First-principles data

* Ga2O3 with an amorphous structure, reaction Ga-O + HF → Ga-F + H-O of one molecule with one Ga-O bond, transition state at one 1.84 Å bond chosen for its low TS energy, attacked Ga coordinated by 4 O, leaving O by 3 Ga at 94° and 118° to that bond: r2SCAN+rVV10 (remark: a learned potential made the glass; the attacked bond doesn't fully break) imaginary wavenumber ν̃‡ with the spectator glass atoms fixed 161 cm-1, separation between the Ga under attack and the departing O 1.92 Å, distance between the attacked Ga and the F of the molecule 2.25 Å, internuclear distance r from the transferred H to the F of the attacking molecule 1.11 Å, r(leaving O···transferred H) 1.25 Å
* second intermediate in the aqueous cleavage of the Ti-O bond of Ti(OSiH3)2(OH)-OSiH3 (a cluster model of a silicate of Ti) by HF, 3 further explicit waters, etchant at 1 mol/L, a path on which the metal first binds the new group; at this point: with the bond whole and a new group other than water on the metal: B3LYP-D4/C-PCM distance between the central Ti and the leaving O 2.224 Å, interatomic distance between Ti and F in the new bond 1.886 Å, bond angle between the newly attached and departing groups 80 degrees
* Co at a Ni site of the [001] Σ5 (310) symmetric tilt grain boundary in C1 (CaF2-type) NiSi2, most compressed Ni substitutional site, solute coverage 1/0.92 nm⁻²: r²SCAN (remark: not checked against measurements) energy change on moving the solute from a substitutional site in bulk NiSi2 to the segregation site 0.37 eV
* low-cristobalite SiO2(101) (single-silanol coverage: 4.9 nm⁻²), band of the bend of OH bonded to Si (mixed with the rock of CH3 bonded to N; antisymmetric N-C stretch of CH3 bonded to N; the higher in wavenumber of 2 such; one mode per cell) at the reacting site before the step O-Hf(C5H5)(NMe2)2* → O-HfH(C5H5)(NMe2)* + MeN=CH2 (earlier: HfCp(NMe2)3 binds at O-H and loses NMe2 as HNMe2), 1.6 nm² surface cell: r2SCAN+rVV10 (remark: such values missed their lab check in r2SCAN+rVV10) band position (harmonic approximation) 1186 cm-1
* La-substituted Hf site at the (-111) twin boundary of monoclinic-phase HfO2, substituting for Hf 2.0 Å from the boundary plane, charge state -1, 1 solute per 1.32 nm²: r²SCAN (remark: not checked against measurements; no finite-size charge correction; the two grains differ in potential) energy change on moving the solute from a substitutional site in bulk HfO2 to the segregation site -0.81 eV
* gas-phase ion-pair formation e⁻ + SbH2(NEt2) → SbH2⁻ + NEt2⁺ (rearranged) + e⁻: CCSD(T)//ωB97X-D3(BJ) (remark: not checked against measurements) Eth (thermochemical, 0 K) 5.82 eV
* cleavage of AlCl3* into AlCl2* and Cl* on Al3Sc(111) with Al/Sc termination and 3.0 preadsorbed Cp per nm², supercell area of 2.03 nm²: r2SCAN+rVV10//rev-vdW-DF2 (remark: the same calculation in rev-vdW-DF2 missed its lab check on clean surfaces' barriers; the saddle has no imaginary mode on a rigid slab; the surface itself rearranges; may include a further rebuilding of the surface; the clean surface's cell may differ in width) change in transition-state energy from the clean surface, with both energies relative to the gas 0.61 eV
* amorphous GaZnO_x (Ga/Zn = 5/1), Ga atom (bonded to 4 O; 3.07 Å from the defect) at an O vacancy (charge +2; the missing O was bonded to 3 Ga; nearest metals Ga at 2.0 Å, Ga at 2.2 Å, Ga at 2.2 Å, Ga at 3.1 Å and Ga at 3.6 Å): r²SCAN (remark: such values missed their lab check; a learned potential made the glass) ⁷¹Ga C_Q -23.6 MHz, EFG tensor asymmetry 0.81
* bare tetragonal SrTiO3(001), TiO2-ended, ordered monolayer of the thiol C6H6S (R-SH → RS* + H*, R = phenyl, H* on a surface anion), 3.3 molecules per square nanometre, with 1 in the computational cell: BEEF-vdW on rev-vdW-DF2 geometries (remark: not checked against measurements) reaction energy per molecule relative to the uncoated surface and gas-phase molecules (negative = favorable) -0.91 eV
* HZO (space group Pc), sulfur at the oxygen position, at an O site coordinated by 2 Hf and 1 Zr (mean distance 2.11 Å), magnetic moment 0 μB in charge state +4 and 1 μB in charge state +3, metastable configuration in charge state +4: r²SCAN (remark: it has rearranged away from the named sites; one charge is never the lowest (negative U); such values missed their lab check) effective phonon energy ħΩ in charge state +4, along the +4/+3 configuration coordinate 46 meV, relaxation energy in charge state +3, from the equilibrium geometry of charge state +4 1.77 eV, Huang–Rhys S of the final charge state +3 after a vertical transition at the geometry of charge state +4 54, effective phonon energy ħΩ in charge state +3, along the +4/+3 configuration coordinate 29 meV, PL FWHM (0 K, electron capture, initial charge +4) 0.56 eV
* initial complex formed between ReCl5 and H2O2 in the gas phase before protolytic cleavage to Re(OOH)Cl4 and HCl, in the S = 1 spin state: r2SCAN-D4//ωB97X-D3(BJ) (remark: not checked against measurements; strong spin-orbit coupling is left out) relative enthalpy at 298 K (vs. separated reactants) -58.1 kJ mol⁻¹
* Rh(111) clean surface, reaction CCTBA → CO* + C11H10Co2O5* (dissociative adsorption), 0.99 nm² supercell: r2SCAN+rVV10 (remark: this method missed its lab check on barriers; other bonds change too; r2SCAN+rVV10's magnetism here may be an artefact) barrier for the reverse reaction 1.86 eV
* the reaction SiH3CH3* → CH3* + SiH3* on Ru/Si-terminated CsCl-type RuSi(110) precovered with 8.2 CH3 per nm², 0.97 nm² cell: r2SCAN+rVV10//rev-vdW-DF2 (remark: the same calculation in rev-vdW-DF2 missed its lab check on clean surfaces' barriers; the saddle has no imaginary mode on a rigid slab; the surface itself rearranges; the layer rearranges into a higher form than its reference, and a lower one may exist; the saddle is mainly another motion than the bond's breaking) transition-state energy relative to the gas-phase reactant 1.90 eV, change in transition-state energy from the clean surface, with both energies relative to the gas 2.30 eV
* Hf0.5Zr0.5O2/SiO2 gate stack on Si(001), Si atom (bonded to 4 O at 1.59 to 1.69 Å; 2.5 Å from the defect's centre; 0.9 Å into the amorphous SiO2 from the SiO2/Hf0.5Zr0.5O2 interface nearest the channel's lower face) at interstitial H (charge -1; 1.6 Å into the amorphous Hf0.5Zr0.5O2 from the SiO2/Hf0.5Zr0.5O2 interface nearest the channel's lower face) in a stack: PBEsol ΔSCF on HSE06 geometries (remark: atoms' shifts narrowly missed their lab check; one small model of the interface; includes a wider rearrangement of the stack; the frozen core made Si's shifts 12% too large in test molecules) XPS binding-energy shift of Si 2p from the same atom's defect-free value -0.14 eV, Si 2p ΔBE, initial-state part (with defect minus without, same atom) -0.09 eV, final-state relaxation contribution to the Si 2p BE shift vs. the same atom with no defect -0.05 eV
* the aqueous cleavage of the Ge-H bond of GeH2(SiH3)-H (a cluster model of SiGe) by OH⁻ with N(CH3)4⁺, 3 further explicit waters, etchant at 1 mol/L, its parts already together, an alternative to the lowest path found, associative path: LC-ωPBE-D3(BJ)/SMD//B3LYP-D4 (remark: this method missed its lab check; ωB97M-V's barriers for Ge and SiGe are far above those from measured etch rates) ΔG‡(25 °C, largest rise from reactants or any earlier minimum) 123.3 kJ mol⁻¹
* freestanding (101)-oriented tetragonal Hf0.5Zr0.5O2 (P42/nmc) thin film with a thickness of 6 cation layers, indexed on a 3.6 × 3.6 × 5.2 Å cell, Hf and Zr in alternate planes, 1×2 cell, bare, doped with 2 Y for Hf and 1 O vacancy per 90 Å² cell, dopants in the middle layers: one-shot HSE06 on r2SCAN+rVV10 orbitals and geometries (remark: not checked against measurements) solution energy with chemical potentials set by bixbyite-type Y2O3 and m-HfO2 -0.231 eV per Y
* reaction Mo(PhMe)2* → Mo(cyclo[C(CH2)CHCHCHCHCH])(PhMe)* + H* on Mo(110) precovered with 9.1 NH per nm², supercell area of 1.75 nm²: harmonic transition-state theory on r2SCAN+rVV10//rev-vdW-DF2 (remark: the same calculation in rev-vdW-DF2 missed its lab check on clean surfaces' barriers; the layer has a lower arrangement that the search missed; the barrier may be too high, as the path starts above the reactants' lowest state; the layer rearranges into a higher form than its reference, and a lower one may exist; may be too fast, as any rise to the separated fragments isn't counted) log10(kf/s⁻¹) at 200 °C 5.5, log10(kf/s⁻¹) at 300 °C 6.9, log10(kf/s⁻¹) at 400 °C 7.9
* clean Cu(100) surface, C atom (bonded to H, 2 C and Ru; one of 4 alike) of intact adsorbed Ru(EtCp)2, areal coverage of 0.99 per square nanometer: PBEsol ΔSCF on r2SCAN+rVV10 geometries (remark: its lab check passed, but had no case like this; partly dissociated, with a bond stretched by over 18%; a charge-transfer final state, so the main line may lie higher) binding energy of the C 1s photoemission line (zero at the Fermi level, calibrated using one measured line) 284.90 eV
* glassy InGaZnO4, O vacancy holding one H (charge 0; as H on metal; the missing O was bonded to 1 In, 1 Ga and 2 Zn; nearest metals Zn at 2.0 Å, Zn at 2.0 Å, Ga at 2.5 Å, In at 2.6 Å and Ga at 3.3 Å): HSE (remark: not checked against measurements; a learned potential made the glass) energy relative to the average of the two neighboring charge states (positive if this form is never stable) 0.96 eV
* one adsorbed Sb atom on the bare (110) surface of GaAs: HSE06+D3(BJ)//r2SCAN+rVV10 (remark: not checked against measurements) atomic adsorption energy with respect to the isolated atom (negative means binding) -2.078 eV
* amorphous InGaO_x (In/Ga = 1/5), Ga atom (bonded to 4 O; 3.88 Å from the defect) at an O vacancy holding two H (charge +2; as one H on metal and a hydroxyl; the missing O was bonded to 3 Ga; nearest metals Ga at 1.9 Å, Ga at 1.9 Å, Ga at 3.1 Å, Ga at 3.8 Å and Ga at 3.9 Å): r²SCAN (remark: not checked against measurements; a learned potential made the glass; without the cell's charged background, about 0.2 eV higher per unit of positive charge; with the core hole its sign may differ) Ga 1s binding energy shift in the initial-state approximation, relative to the Ga mean in the pristine film 0.54 eV, Ga 1s BE shift (initial state only, same atom, defective minus pristine) 0.10 eV
* amorphous 2:3:1 indium-gallium-zinc oxide, O atom (bonded to 1 In, 1 Ga and 1 Zn at 1.82 to 2.08 Å), defect-free, melt-quenched sample 8: LAK on r2SCAN geometries (remark: such values missed their lab check; a learned potential made the glass) nuclear quadrupole coupling constant C_Q of ¹⁷O 5.06 MHz
* SiF3-NHSiH3 + 2 HF reaction in water (Si–N cleavage, silicon nitride cluster model), extra explicit H2O: 3, etchant: 1 mol/L, preassociated, mechanism: associative: DLPNO-CCSD(T)/CBS//B3LYP-D4 plus ωB97M-V/SMD solvation (remark: this method missed its lab check; no saddle was found, so a constrained structure stands in for it) Gibbs free energy change at 25 °C on going from the separated reactants to transition state 4 (breaking of the Si-N bond) -22.5 kJ mol⁻¹
* AlN(10-10) surface with each top-layer Al capped by one NH2 and each top-layer N by one H, band of the Si-N stretch of NH bonded to Al and Si (mixed with the skeletal bend at Si bonded to three C and N; one mode per cell) at the reacting site after the step N-H* + SiMe3(NMe2) → N-SiMe3* + HNMe2, 0.9 nm² surface cell: rev-vdW-DF2 (remark: the product may have lower forms) band position (harmonic approximation) 901 cm-1
* hexagonal gallium nitride, pair made of boron at the gallium position and calcium at the gallium position, charge 0, Cs symmetry, local vibrational mode: the highest of 9, mainly a stretch of N-B: RPBE at r2SCAN's lattice harmonic wavenumber ν̃ 1102 cm-1
* amorphous 1:2:1 indium-gallium-zinc oxide, O atom (bonded to 1 In, 2 Ga and 1 Zn; 3.75 Å from the defect) at an O vacancy holding two H (charge +2; as one H on metal and a hydroxyl; the missing O was bonded to 2 Ga and 1 Zn; nearest metals Ga at 1.6 Å, Zn at 2.7 Å, Ga at 2.8 Å, Ga at 2.8 Å and Ga at 3.1 Å): r²SCAN (remark: such values missed their lab check; a learned potential made the glass) nuclear quadrupole coupling constant C_Q of ¹⁷O -1.12 MHz, EFG tensor asymmetry 0.87
* SiC (4H polytype, (000-1) surface, each top C singly H-terminated), etch step (*Si)3CH + HF(g) → (*Si)3CF + H2(g) (HF replacing H), cell area 0.98 nm²: r2SCAN+rVV10 (remark: on the hexagonally stacked one of this polytype's two terraces) C-F distance at the transition state (a bond that the reaction forms) 2.30 Å, H-H distance at the transition state (a bond that the reaction forms) 0.89 Å, scissile F–H bond length in the transition structure 1.27 Å, scissile C–H bond length in the transition structure 2.23 Å, lower limit of the transition-state imaginary vibrational frequency 1168 cm-1
* Al(CH3)2 on Al-terminated θ-CuAl2(001) at a dmap precoverage of 2.2 per nm², 1.83 nm² cell, dmap: 1-dimethylamino-2-propoxide: optB88-vdW//rev-vdW-DF2 (remark: the same calculation in rev-vdW-DF2 missed its lab check on clean surfaces; the surface itself rearranges; the clean surface's cell may differ in width) change in adsorption energy relative to the clean surface (positive = weaker binding) -0.09 eV
* GeSe with an amorphous structure, reaction Ge-Ge + CH3OH → Ge-OCH3 + H-Ge of one molecule with one Ge-Ge bond, bond length 2.52 Å, site chosen for a low transition state and low product, attacked atom Ge (3 Se, 1 Ge), leaving atom Ge (2 Se, 2 Ge, at 96°, 102° and 140° to the bond): r2SCAN+rVV10 (remark: this method missed its lab check on reaction energies; a learned potential made the glass) reaction free energy ΔG (T = 25 °C, p = 1 bar for each gas) 1.10 eV, reaction free energy ΔG (T = 400 °C, p = 1 bar for each gas) 1.79 eV, reaction free energy ΔG (T = 900 °C, p = 1 bar for each gas) 2.66 eV
* As2Se3 with an amorphous structure, reaction As-Se + H2 → As-H + H-Se of one molecule with one As-Se bond, scissile bond of 2.52 Å chosen to give a low-energy product, attacked As center 3-fold coordinated by Se, departing Se 2-fold by As with a bond angle of 87°: PBE0-D3(BJ) on r2SCAN+rVV10 geometries (remark: not checked against measurements; a learned potential made the glass) energy of the pre-reaction complex relative to the gas-phase molecule and the bare glass -0.03 eV
* AlH2I* → AlH2* + I*, Al/Cu-terminated η2-CuAl(001), axes b < c < a: rev-vdW-DF2 breaking Al-I bond distance at the TS 2.92 Å, rigid-slab imaginary frequency at the first-order saddle point, given as a positive number 11 cm-1, net Bader charge on the adsorbate in the activated complex -0.91 e, ZPE difference between transition state and initial state -0.02 eV
* bixbyite In2O3 (space group Ia-3), C on O's site next to F on O's site, charge 0, spin 1/2, about C1 symmetry, nucleus: In with 5 O at 2.18 to 2.21 Å and 1 C at 2.33 Å, 2.33 Å from the atom with the most spin: HSE (remark: this charge is never the stable one; the isotropic part lacks core polarization) smallest-magnitude principal value of the ¹¹⁵In hyperfine tensor 340 MHz, A(¹¹⁵In) principal value (second largest in magnitude) 343 MHz, ¹¹⁵In hyperfine A-tensor eigenvalue with the largest absolute value 456 MHz